Relaxed structures from a DFT study of Zn on Hf's site near the interface of amorphous HfO2 on amorphous InGaZn4O7

They can include metastable forms and reference structures, such as a clean host or a free molecule. Learned potentials proposed many of the starting structures, and made any amorphous part.

A periodic cell (Ga11Hf39In11O157Zn45, charge -2), relaxed in r2SCAN:
263
Lattice="11 0 0 0 11 0 0 0 26.5684" pbc="T T T"
O 4.386 8.631 0.34
O 10.991 7.151 0.543
O 2.983 6.498 0.666
O 9.725 9.53 0.81
In 1.514 2.497 0.865
O 6.858 8.897 0.946
Zn 7.406 7.063 1.095
Zn 0.187 10.781 1.051
Zn 5.926 1.756 1.29
O 6.195 5.553 1.334
O 1.314 4.471 1.481
Zn 2.829 8.36 1.514
In 7.931 10.529 1.5
O 1.828 9.952 1.661
O 5.238 0.057 1.968
O 10.91 1.565 2.039
Zn 4.44 6.047 1.966
Zn 10.177 7.972 2.146
Zn 3.331 0.012 2.275
O 7.867 1.433 2.269
Zn 5.574 9.056 2.405
O 2.643 1.847 2.496
O 5.457 3.18 2.558
O 8.933 4.101 2.665
Zn 6.953 4.32 2.671
Ga 9.344 2.338 2.763
O 8.493 7.192 2.774
O 4.255 7.79 2.961
Zn 1.512 5.128 3.237
O 3.485 5.386 3.624
O 7.112 9.909 3.58
Zn 1.021 1.792 3.742
In 3.787 3.186 3.71
O 0.146 6.433 3.695
O 10.273 9.122 3.902
Zn 5.744 0.24 4.112
In 9.088 5.657 4.114
O 3.88 10.661 4.196
Zn 8.198 8.599 4.382
O 9.963 1.853 4.516
O 1.753 3.482 4.469
O 7.124 4.849 4.617
Ga 3.641 7.015 4.622
O 2.183 8.291 4.622
Zn 10.103 10.899 4.693
Ga 0.394 7.902 4.777
O 5.061 2.05 5.012
O 1.191 0.238 5.132
Ga 2.662 9.97 5.256
Zn 6.388 3.33 5.45
O 8.292 7.161 5.668
O 5.039 7.32 5.783
Zn 1.054 4.639 5.921
O 10.055 4.916 5.887
Zn 9.56 3.022 6.101
Zn 6.551 6.104 6.083
O 8.932 10.403 6.146
O 2.368 6.044 6.302
O 6.008 10.799 6.343
O 0.088 7.912 6.593
Zn 4.658 1.21 6.687
Ga 1.168 1.305 6.663
O 7.769 2.392 6.744
Zn 5.398 8.972 6.699
Ga 7.658 0.466 6.916
O 5.372 4.484 6.875
O 0.449 2.946 6.951
O 3.246 9.401 6.953
In 9.477 6.539 7.326
O 2.853 1.074 7.398
Zn 10.185 9.537 7.382
Zn 3.732 5.276 7.469
Zn 2.002 7.636 7.56
O 0.159 0.226 7.77
O 7.65 5.489 7.981
O 6.354 8.319 8.344
In 6.592 3.604 8.392
O 5.229 1.972 8.452
Ga 2.637 10.417 8.496
O 7.693 0.238 8.743
Zn 0.656 3.861 8.725
O 10.702 5.55 8.747
O 9.399 8.359 8.774
O 2.617 4.111 8.883
O 3.511 6.86 8.854
O 1.474 9.019 8.916
Zn 3.343 2.321 9.173
Zn 4.634 8.338 9.429
Ga 0.246 0.905 9.482
Zn 5.747 0.512 9.585
In 6.729 6.434 9.59
O 4.195 10.227 9.602
O 10.677 2.579 9.823
In 7.696 9.318 9.803
O 2.052 0.755 9.854
O 5.353 4.863 10.027
In 10.931 8.915 10.339
Zn 8.261 1.318 10.432
O 7.367 3.085 10.393
In 3.301 5.478 10.445
O 10.098 10.866 10.418
Ga 10.267 5.891 10.472
O 8.416 6.1 10.88
O 6.043 7.967 10.852
O 4.075 2.088 11.028
O 0.498 7.084 11.136
O 6.885 10.968 11.091
Zn 5.576 3.33 11.359
O 8.921 8.853 11.513
In 3.335 10.966 11.53
Zn 8.394 4.24 11.629
O 10.393 4.525 11.726
Zn 10.742 2.608 11.787
O 1.587 9.773 11.936
O 2.265 4.584 12.058
O 3.707 6.867 12.101
Zn 2.063 7.934 12.197
O 9.059 1.579 12.312
Zn 9.394 10.61 12.271
Zn 2.725 2.656 12.369
Zn 8.299 7.361 12.553
Ga 5.164 7.928 12.572
O 4.71 9.717 12.587
Zn 6.369 10.778 12.947
O 1.011 1.795 12.951
Zn 0.524 5.463 13.068
O 5.122 4.005 13.153
O 3.708 0.918 13.45
O 6.545 7.012 13.419
O 8.153 4.086 13.549
Zn 3.45 5.114 13.604
Zn 1.056 10.83 13.684
O 6.525 1.618 13.78
O 1.395 7.104 13.809
Ga 8.263 2.26 13.9
O 9.568 6.625 13.857
O 10.213 9.944 13.885
Zn 6.457 5.07 13.977
O 7.166 9.586 14.269
O 2.923 3.188 14.361
Zn 10.738 8.092 14.366
O 10.916 4.241 14.613
Zn 4.077 10.246 14.606
Hf 4.783 2.235 14.668
O 4.516 8.191 14.726
O 2.192 9.694 14.884
Hf 1.113 2.663 14.971
O 9.351 1.518 15.187
Hf 9.261 5.221 15.329
O 3.103 5.735 15.43
Hf 8.75 10.302 15.372
Hf 2.588 7.699 15.461
Hf 6.505 7.833 15.538
O 0.995 0.815 15.568
O 7.251 5.869 15.601
O 4.75 0.685 16.009
O 5.072 3.751 16.031
O 8.488 8.314 16.058
O 8.183 3.71 16.206
O 0.65 7.959 16.183
O 7.515 0.475 16.476
O 10.233 9.991 16.659
O 1.824 3.288 16.782
Hf 1.3 10.269 16.871
O 5.386 6.596 17.013
O 5.884 9.12 16.995
Hf 3.37 4.62 17.127
O 9.81 6.011 17.074
O 2.906 8.801 17.205
Hf 8.715 2.034 17.257
Hf 6.606 4.704 17.378
Hf 10.095 7.999 17.496
Hf 5.855 0.088 17.644
O 1.937 0.701 18.064
O 10.25 3.523 18.051
Hf 4.474 7.932 18.212
O 10.197 1.047 18.282
O 7.239 2.886 18.336
O 2.963 6.252 18.267
Hf 0.903 2.317 18.516
O 4.884 4.295 18.494
O 7.699 5.776 18.695
O 0.289 9.381 18.709
O 8.661 8.684 18.809
O 7.571 0.365 18.926
O 4.747 9.902 18.952
O 5.093 1.522 19.172
O 2.316 3.846 19.175
Hf 9.575 5.117 19.174
O 0.22 6.787 19.229
Hf 9.4 10.581 19.556
O 5.658 7.468 19.838
Hf 4.186 3.287 20.106
Hf 1.827 5.709 20.07
Hf 7.222 1.994 20.334
Hf 7.688 7.776 20.336
O 8.661 3.639 20.362
Hf 1.115 8.858 20.436
Hf 4.352 0.035 20.506
O 0.642 2.05 20.521
O 2.785 7.617 20.524
O 2.398 10.39 20.506
O 10.948 4.696 20.746
O 8.998 1.112 20.85
O 8.974 6.431 20.929
O 5.898 3.434 21.113
O 10.948 10.443 21.091
O 3.336 1.722 21.17
O 3.554 5.023 21.173
O 8.605 9.434 21.168
O 6.194 0.458 21.341
Hf 10.005 2.766 21.582
Hf 4.708 7.491 21.679
Hf 1.583 0.757 21.853
O 4.575 9.542 21.926
O 10.971 8.06 22.07
O 6.696 8.201 22.16
O 1.396 6.03 22.275
Hf 10.22 5.938 22.471
O 7.853 2.584 22.643
O 5.815 5.989 22.578
Hf 9.806 9.929 22.819
O 10.833 1.211 22.957
O 1.72 3.372 23.002
Hf 6.538 4.129 22.977
O 1.78 9.762 22.971
Hf 6.258 10.223 22.97
O 10.275 3.987 23.202
Hf 2.962 4.792 23.163
O 3.545 7.282 23.314
O 8.259 5.543 23.441
Hf 1.531 7.775 23.499
O 8.15 10.881 23.542
O 4.611 3.619 23.652
O 2.352 1.093 23.775
O 8.814 8.322 23.795
O 5.666 0.89 24
Hf 7.08 7.17 24.075
Hf 0.53 2.539 24.502
O 10.949 6.75 24.462
O 5.791 8.841 24.523
O 10.843 9.645 24.645
Hf 7.716 1.548 24.672
Hf 4.065 1.934 24.888
Zn 9.114 4.208 24.902
O 2.46 5.797 24.87
O 7.173 3.612 24.964
Hf 1.918 10.507 24.982
O 9.518 2.112 25.107
O 5.6 6.151 25.234
O 2.214 8.498 25.292
Hf 3.985 7.333 25.496
O 2.351 2.991 25.604
Hf 9.858 8.129 25.624
O 10.945 4.17 25.738
O 3.682 0.117 25.778
O 8.212 6.998 25.876
O 0.824 0.886 26.052
Zn 5.878 4.473 26.248
Zn 5.523 10.091 26.241
O 7.066 0.499 26.313
O 5.051 2.726 26.396
Hf 1.128 5.655 26.421

A periodic cell (Ga11Hf39In11O157Zn45, charge -1, net moment 1 μB), relaxed in r2SCAN:
263
Lattice="11 0 0 0 11 0 0 0 26.5684" pbc="T T T"
O 4.516 8.652 0.371
O 3.025 6.573 0.629
O 0.015 7.179 0.553
O 9.631 9.523 0.843
In 1.466 2.527 0.858
Zn 0.123 10.784 1.025
Zn 7.395 6.971 1.116
O 6.657 8.748 1.1
O 6.16 5.497 1.332
Zn 5.895 1.814 1.388
O 1.358 4.514 1.456
Zn 2.824 8.356 1.494
O 1.837 9.961 1.537
In 7.807 10.494 1.482
O 5.235 0.025 1.767
O 10.871 1.571 2.026
Zn 4.416 6.041 1.971
Zn 3.331 0.055 2.161
O 7.82 1.44 2.205
Zn 10.17 7.961 2.157
O 2.618 1.85 2.485
Zn 5.446 9.132 2.637
Ga 9.295 2.331 2.748
O 5.432 3.188 2.658
O 8.907 4.104 2.68
Zn 6.93 4.33 2.706
O 8.462 7.216 2.769
O 4.182 7.761 2.974
Zn 1.472 5.156 3.222
O 3.451 5.376 3.624
O 7.081 9.959 3.583
Zn 0.979 1.806 3.72
In 3.723 3.197 3.739
O 0.114 6.469 3.679
O 10.256 9.146 3.901
In 9.06 5.678 4.125
O 3.961 10.54 4.054
Zn 5.764 0.273 4.286
O 1.691 3.501 4.445
Zn 8.202 8.656 4.415
O 9.926 1.85 4.504
O 7.107 4.858 4.64
O 2.161 8.318 4.629
Ga 3.587 6.989 4.659
Zn 10.108 10.915 4.701
Ga 0.377 7.927 4.781
O 4.998 2.038 5.05
O 1.245 0.273 5.103
Ga 2.708 9.997 5.198
Zn 6.34 3.341 5.455
O 8.28 7.184 5.658
O 5.031 7.338 5.764
Zn 1.036 4.663 5.916
O 10.04 4.936 5.882
Zn 9.546 3.04 6.093
Zn 6.532 6.122 6.097
O 8.907 10.384 6.125
O 2.38 6.065 6.269
O 6.007 10.818 6.347
Ga 1.172 1.327 6.648
O 0.078 7.914 6.593
O 7.754 2.401 6.73
Zn 5.37 8.972 6.73
Zn 4.666 1.244 6.764
Ga 7.672 0.479 6.927
O 0.444 2.969 6.932
O 5.345 4.48 6.876
O 3.28 9.464 6.913
In 9.458 6.559 7.331
O 2.843 1.11 7.409
Zn 10.189 9.55 7.384
Zn 3.716 5.285 7.487
Zn 1.991 7.655 7.551
O 0.115 0.269 7.73
O 7.622 5.516 7.968
In 6.584 3.627 8.401
O 6.345 8.334 8.35
O 5.228 1.993 8.492
Ga 2.651 10.443 8.483
O 7.691 0.253 8.745
Zn 0.638 3.868 8.717
O 10.686 5.556 8.736
O 3.49 6.884 8.845
O 9.396 8.371 8.765
O 2.601 4.132 8.881
O 1.456 9.064 8.862
Zn 3.321 2.345 9.198
Ga 0.237 0.913 9.459
Zn 4.632 8.346 9.451
Zn 5.744 0.531 9.624
In 6.73 6.446 9.606
O 4.193 10.24 9.6
O 2.04 0.766 9.847
O 10.667 2.586 9.815
In 7.701 9.33 9.806
O 5.34 4.88 10.019
In 10.943 8.926 10.331
Zn 8.267 1.341 10.428
O 7.366 3.107 10.394
In 3.286 5.499 10.448
O 10.096 10.867 10.396
Ga 10.277 5.9 10.469
O 8.425 6.106 10.877
O 6.046 7.981 10.861
O 4.076 2.093 11.032
O 0.53 7.091 11.095
O 6.901 10.976 11.097
Zn 5.573 3.349 11.358
O 8.934 8.853 11.508
In 3.326 10.973 11.533
Zn 8.405 4.252 11.637
O 10.406 4.534 11.722
Zn 10.757 2.615 11.779
O 1.582 9.776 11.922
O 2.274 4.588 12.065
O 3.711 6.88 12.092
Zn 2.066 7.94 12.194
O 9.071 1.589 12.3
Zn 9.402 10.617 12.256
Zn 2.735 2.662 12.381
Zn 8.307 7.367 12.557
Ga 5.166 7.936 12.589
O 4.711 9.728 12.582
Zn 6.372 10.781 12.948
O 1.017 1.803 12.954
Zn 0.53 5.457 13.077
O 5.132 4.01 13.155
O 3.712 0.926 13.45
O 6.555 7.009 13.418
O 8.169 4.091 13.556
Zn 3.463 5.115 13.606
Zn 1.056 10.84 13.686
O 6.537 1.619 13.778
O 1.397 7.105 13.798
Ga 8.274 2.264 13.889
O 9.579 6.626 13.859
O 10.218 9.952 13.872
Zn 6.472 5.069 13.984
O 7.168 9.584 14.265
O 2.937 3.194 14.373
Zn 10.743 8.102 14.354
O 10.925 4.246 14.625
Zn 4.083 10.25 14.604
Hf 4.796 2.233 14.669
O 4.524 8.187 14.709
O 2.198 9.698 14.875
Hf 1.125 2.669 14.976
O 9.352 1.518 15.18
Hf 9.278 5.234 15.347
O 3.112 5.738 15.43
Hf 2.591 7.7 15.447
Hf 8.753 10.311 15.357
Hf 6.514 7.828 15.533
O 1.002 0.821 15.573
O 7.267 5.869 15.609
O 4.762 0.682 16.006
O 5.094 3.75 16.031
O 8.501 8.313 16.044
O 8.206 3.721 16.221
O 0.655 7.958 16.172
O 7.529 0.472 16.486
O 10.24 9.997 16.636
O 1.836 3.288 16.791
Hf 1.308 10.27 16.866
O 5.394 6.583 17.012
O 5.889 9.111 16.987
Hf 3.388 4.612 17.119
O 9.832 6.015 17.106
O 2.909 8.786 17.198
Hf 8.73 2.034 17.25
Hf 6.617 4.695 17.384
Hf 10.09 8.015 17.473
Hf 5.866 0.076 17.643
O 1.952 0.693 18.067
O 10.266 3.52 18.064
Hf 4.478 7.92 18.205
O 10.203 1.043 18.282
O 7.252 2.865 18.34
O 2.977 6.233 18.271
Hf 0.918 2.307 18.52
O 4.896 4.276 18.497
O 7.705 5.766 18.717
O 0.276 9.398 18.691
O 8.658 8.668 18.794
O 7.566 0.328 18.942
O 4.75 9.888 18.942
O 5.105 1.504 19.183
O 2.332 3.825 19.192
Hf 9.576 5.096 19.191
O 0.285 6.845 19.302
Hf 9.411 10.565 19.547
O 5.678 7.462 19.826
Hf 4.199 3.26 20.105
Hf 1.863 5.698 20.068
Hf 7.224 1.958 20.337
Hf 7.707 7.751 20.324
O 8.665 3.618 20.37
Hf 1.1 8.797 20.403
Hf 4.347 0.005 20.5
O 0.651 2.027 20.525
O 2.814 7.603 20.519
O 2.401 10.341 20.507
O 10.961 4.687 20.748
O 9.008 1.086 20.85
O 8.993 6.409 20.944
O 5.907 3.4 21.127
O 10.965 10.409 21.085
O 3.337 1.691 21.17
O 3.591 5.023 21.173
O 8.654 9.388 21.153
O 6.188 0.426 21.36
Hf 10.018 2.738 21.577
Hf 4.731 7.467 21.655
Hf 1.588 0.713 21.844
O 4.57 9.511 21.922
O 10.994 8.041 22.096
O 6.718 8.198 22.156
O 1.416 6.024 22.285
Hf 10.255 5.918 22.465
O 7.863 2.544 22.65
O 5.855 5.973 22.568
Hf 9.82 9.897 22.803
O 10.843 1.192 22.953
O 1.757 3.384 23.016
Hf 6.562 4.103 22.98
O 1.769 9.762 23.002
Hf 6.22 10.199 22.986
O 10.3 3.962 23.198
Hf 2.999 4.801 23.156
O 3.566 7.256 23.292
O 8.285 5.508 23.475
Hf 1.561 7.768 23.511
O 8.14 10.831 23.505
O 4.636 3.613 23.667
O 2.34 1.092 23.787
O 8.85 8.273 23.786
O 5.644 0.852 24.032
Hf 7.108 7.149 24.046
Hf 0.551 2.537 24.484
O 10.998 6.742 24.506
O 5.715 8.746 24.514
Hf 7.743 1.502 24.646
O 10.842 9.643 24.686
Hf 4.049 1.956 24.888
Zn 9.131 4.164 24.901
O 2.52 5.811 24.871
O 7.18 3.562 24.964
Hf 1.886 10.51 24.996
O 9.528 2.098 25.098
O 5.627 6.099 25.219
O 2.309 8.519 25.292
Hf 4.083 7.355 25.42
O 2.364 2.995 25.614
Hf 9.861 8.123 25.636
O 10.969 4.166 25.746
O 3.639 0.148 25.808
O 8.178 7.061 25.908
O 0.801 0.907 26.059
O 7.123 0.34 26.227
Zn 5.888 4.426 26.233
Zn 5.394 10.291 26.276
O 5.071 2.679 26.422
Hf 1.152 5.686 26.384

A periodic cell (Ga11Hf39In11O157Zn45), relaxed in r2SCAN:
263
Lattice="11 0 0 0 11 0 0 0 26.5684" pbc="T T T"
O 4.39 8.624 0.371
O 10.998 7.171 0.557
O 3.014 6.609 0.664
O 9.691 9.534 0.835
In 1.483 2.542 0.857
Zn 0.154 10.806 1.038
Zn 7.378 7.048 1.134
O 6.739 8.856 1.067
O 6.175 5.526 1.341
Zn 5.897 1.773 1.356
O 1.392 4.538 1.443
Zn 2.809 8.383 1.534
In 7.904 10.505 1.505
O 1.819 9.968 1.635
O 5.181 10.991 1.671
O 10.892 1.602 2.021
Zn 4.442 6.082 1.991
O 7.859 1.463 2.133
Zn 3.327 0.068 2.189
Zn 10.178 7.966 2.169
O 2.636 1.873 2.482
O 5.453 3.165 2.62
Zn 5.513 9.138 2.615
Ga 9.314 2.361 2.741
O 8.911 4.129 2.68
Zn 6.934 4.332 2.705
O 8.456 7.253 2.781
O 4.218 7.799 2.981
Zn 1.485 5.186 3.217
O 3.473 5.403 3.617
O 7.082 10.012 3.604
Zn 0.993 1.838 3.725
In 3.751 3.221 3.733
O 0.121 6.503 3.66
O 10.258 9.174 3.907
In 9.052 5.712 4.129
O 3.978 10.589 4.061
Zn 5.777 0.269 4.377
O 1.711 3.535 4.43
O 9.934 1.873 4.495
Zn 8.219 8.718 4.468
O 7.097 4.883 4.629
O 2.176 8.347 4.609
Ga 3.599 7.012 4.675
Zn 10.132 10.942 4.718
Ga 0.391 7.954 4.776
O 1.256 0.301 5.101
O 5.019 2.072 5.054
Ga 2.72 10.023 5.195
Zn 6.366 3.367 5.483
O 8.282 7.208 5.666
O 5.044 7.366 5.769
Zn 1.048 4.693 5.909
O 10.05 4.965 5.871
Zn 9.56 3.068 6.093
Zn 6.537 6.145 6.108
O 8.902 10.389 6.115
O 2.399 6.095 6.253
O 6.009 10.847 6.388
O 0.09 7.936 6.585
Ga 1.179 1.355 6.651
O 7.771 2.422 6.731
Zn 4.671 1.298 6.779
Zn 5.367 8.992 6.755
Ga 7.691 0.503 6.94
O 0.46 3.003 6.92
O 5.351 4.503 6.883
O 3.285 9.486 6.908
In 9.465 6.584 7.335
O 2.848 1.131 7.408
Zn 10.208 9.571 7.388
Zn 3.721 5.311 7.494
Zn 1.997 7.683 7.552
O 0.091 0.315 7.716
O 7.625 5.541 7.97
In 6.583 3.66 8.42
O 6.351 8.356 8.361
O 5.231 2.024 8.508
Ga 2.659 10.468 8.482
Zn 0.642 3.893 8.716
O 10.69 5.579 8.735
O 7.705 0.281 8.754
O 3.485 6.913 8.846
O 9.402 8.395 8.762
O 1.443 9.105 8.843
O 2.605 4.16 8.88
Zn 3.318 2.372 9.211
Ga 0.234 0.938 9.454
Zn 4.634 8.368 9.463
Zn 5.745 0.553 9.63
In 6.734 6.473 9.612
O 4.194 10.262 9.602
O 2.039 0.791 9.841
O 10.673 2.612 9.814
In 7.71 9.355 9.809
O 5.34 4.907 10.024
In 10.948 8.95 10.332
Zn 8.265 1.368 10.431
O 7.365 3.134 10.406
O 10.101 10.889 10.394
In 3.282 5.525 10.453
Ga 10.283 5.924 10.47
O 8.43 6.133 10.878
O 6.047 8.005 10.868
O 4.072 2.115 11.04
O 0.542 7.113 11.085
O 6.901 10.996 11.099
Zn 5.569 3.373 11.365
O 8.939 8.876 11.509
In 3.322 10.998 11.534
Zn 8.409 4.28 11.641
O 10.409 4.56 11.726
Zn 10.761 2.639 11.777
O 1.58 9.799 11.924
O 2.275 4.608 12.073
O 3.708 6.901 12.096
Zn 2.065 7.963 12.192
O 9.073 1.613 12.295
Zn 9.408 10.642 12.253
Zn 2.732 2.683 12.392
Zn 8.302 7.391 12.555
Ga 5.162 7.958 12.588
O 4.702 9.749 12.589
Zn 6.367 10.798 12.946
O 1.011 1.829 12.967
Zn 0.537 5.469 13.079
O 5.128 4.028 13.164
O 6.549 7.03 13.421
O 3.699 0.951 13.455
O 8.169 4.115 13.561
Zn 3.464 5.136 13.615
Zn 1.05 10.869 13.689
O 6.531 1.635 13.778
O 1.388 7.125 13.795
Ga 8.265 2.285 13.874
O 9.565 6.652 13.867
O 10.212 9.978 13.875
Zn 6.471 5.091 13.981
Zn 10.737 8.127 14.34
O 7.151 9.6 14.273
O 2.936 3.219 14.388
O 10.923 4.271 14.637
Zn 4.076 10.271 14.603
Hf 4.792 2.249 14.672
O 4.513 8.204 14.715
O 2.188 9.729 14.885
Hf 1.124 2.695 14.986
O 9.327 1.534 15.175
Hf 9.273 5.26 15.348
O 3.1 5.761 15.444
Hf 2.577 7.723 15.439
Hf 8.737 10.334 15.352
Hf 6.5 7.843 15.53
O 0.98 0.85 15.589
O 7.257 5.888 15.614
O 4.756 0.695 16.008
O 5.086 3.766 16.04
O 8.483 8.335 16.053
O 8.201 3.749 16.229
O 0.638 7.984 16.168
O 7.523 0.48 16.508
O 10.218 10.024 16.638
O 1.829 3.309 16.811
Hf 1.288 10.283 16.863
O 5.38 6.581 17.022
O 5.874 9.114 16.994
Hf 3.383 4.63 17.123
O 9.821 6.033 17.121
Hf 8.729 2.056 17.23
O 2.892 8.781 17.205
Hf 6.602 4.705 17.381
Hf 10.063 8.038 17.456
Hf 5.85 0.078 17.644
O 1.929 0.699 18.079
O 10.253 3.534 18.074
Hf 4.466 7.926 18.203
O 10.169 1.057 18.302
O 7.235 2.847 18.327
O 2.974 6.233 18.309
Hf 0.903 2.315 18.528
O 4.885 4.274 18.508
O 7.687 5.763 18.732
O 0.253 9.404 18.683
O 8.653 8.652 18.822
O 4.726 9.89 18.944
O 7.526 0.291 18.97
O 5.09 1.505 19.196
O 2.312 3.82 19.227
Hf 9.556 5.102 19.2
O 0.288 6.853 19.346
Hf 9.383 10.567 19.548
O 5.662 7.476 19.847
Hf 4.182 3.256 20.107
Hf 1.853 5.696 20.087
Hf 7.203 1.954 20.308
Hf 7.686 7.753 20.343
O 8.638 3.61 20.372
Hf 1.071 8.786 20.388
O 0.619 2.022 20.535
O 2.377 10.336 20.503
Hf 4.321 10.998 20.503
O 2.785 7.598 20.569
O 10.929 4.686 20.772
O 8.976 1.082 20.863
O 8.959 6.403 20.973
O 5.895 3.382 21.138
O 10.933 10.393 21.085
O 3.312 1.686 21.171
O 3.59 5.027 21.199
O 8.592 9.4 21.177
O 6.165 0.432 21.371
Hf 9.986 2.732 21.585
Hf 4.703 7.449 21.663
Hf 1.565 0.708 21.835
O 4.552 9.504 21.932
O 10.969 8.032 22.092
O 6.68 8.193 22.218
O 1.402 6.004 22.312
Hf 10.243 5.912 22.473
O 5.858 5.959 22.576
O 7.874 2.551 22.691
Hf 9.801 9.888 22.806
O 10.823 1.18 22.97
O 1.726 3.372 23.015
Hf 6.527 4.088 22.978
O 1.761 9.759 22.992
Hf 6.216 10.197 22.967
O 10.285 3.948 23.221
Hf 2.982 4.779 23.172
O 3.555 7.245 23.315
O 8.279 5.495 23.519
Hf 1.542 7.775 23.487
O 8.13 10.824 23.532
O 4.619 3.594 23.669
O 2.336 1.088 23.776
O 8.842 8.256 23.789
O 5.673 0.883 24.019
Hf 7.102 7.135 24.072
Hf 0.547 2.515 24.487
O 10.997 6.734 24.509
Hf 7.71 1.493 24.641
O 5.707 8.801 24.599
O 10.826 9.643 24.67
Hf 4.056 1.908 24.888
Zn 9.108 4.136 24.901
O 2.542 5.766 24.916
O 7.161 3.559 24.988
Hf 1.895 10.494 24.979
O 9.505 2.111 25.142
O 5.614 6.112 25.235
O 2.242 8.489 25.281
Hf 4.03 7.333 25.426
O 2.365 2.968 25.603
Hf 9.864 8.126 25.637
O 3.68 0.08 25.755
O 10.956 4.155 25.757
O 8.168 7.078 25.922
O 0.815 0.892 26.055
O 7.072 0.329 26.243
Zn 5.878 4.441 26.254
Zn 5.488 10.081 26.335
O 5.066 2.689 26.415
Hf 1.118 5.686 26.372
